Simulation summary

With r2SCAN, we obtain for the calcium platinum aluminum silicide Ca₂Pt₇AlSi₃ (space group I4̄m2) an interband ε_2 at 3 eV of 11 and an interband ε_2 at 5 eV of 6.9.
With r2SCAN, we obtain for the cesium palladium iridium oxide Cs₂PdIrO₆ (space group P3̄m1) a 5p-projected electron count per Cs site in the occupied bands of 5.9, a normalized first moment of the occupied Cs 5p projected density of states about the VBM of -6.81 eV, a 4d-projected electron count per Pd site in the occupied bands of 7.9, a normalized first moment of the occupied Pd 4d projected density of states about the VBM of -4.03 eV, a 5d-projected electron count per Ir site in the occupied bands of 6.1 and a normalized first moment of the occupied Ir 5d projected density of states about the VBM of -4.71 eV.
With r2SCAN+U+rVV10, we obtain for Br₈CsH₂Mo (space group P1̄) an EFG V_zz (Cs) of -2.14 ×10²¹ V/m², an EFG asymmetry parameter η at the Cs site of 0.38, a magnitude of the Cs quadrupole coupling constant of 0.178 MHz, a position of the highest-frequency peak in the cesium NQR spectrum of 0.038 MHz, an EFG V_zz (Mo) of 9.43 ×10²¹ V/m² and an EFG asymmetry parameter η at the Mo site of 0.94.
With r2SCAN+rVV10, we obtain for CsGeKS₃ (space group C2/m) a shortest Ge–S distance of 2.15 Å, a shortest K–S distance of 3.15 Å and a shortest Cs–S distance of 3.46 Å.